DFT results

[HSE06] CuTaTi [No. 129], 6 GPa: softest optical mode frequency at q = 0 (negative if unstable) = 107.7 cm⁻¹
[PBEsol] SnMgNa2Br6 [No. 146]: E_f = -1.41 eV per atom
[BLYP] ScYP2 [No. 123]: E_mix (ref. ScP and YP, both Fm-3m) = 45.76 meV atom⁻¹
[AM05+SOC] Al2Te3 [R-3m]: DOS near E_F (about ±0.2 eV) = 0.281 states/eV per atom
[r²SCAN] ordered Mg0.5Zn3.5S3O [No. 156]: static dielectric constant ε_0 = 8.9
[DD-RSH-CAM] ordered ZnGe0.5Si0.5N2 [No. 82]: calculated energy gap = 4.57 eV
[MACE-MPA-0 (machine-learned potential)] Hf3C [No. 71]: E_f = -0.46 eV per atom
[optB88-vdW] NiAs-type aluminum arsenide [No. 194], +1.2% isotropic strain within the (0001) plane: DOS near E_F (about ±0.2 eV) = 0.204 states/eV per atom, avg. Fermi velocity v_F = 6.530 10⁵ m/s, strain energy = 2.025 meV atom⁻¹, ⟨σ_∥⟩ (tension positive) = 1.548 GPa